Simulation summary

Compound & Space group & Method & Remark & Top optical phonon [cm⁻¹] \\
\hline
orthorhombic GdCoGe3 & Pmn21 & r²SCAN & without LO-TO splitting & 324 \\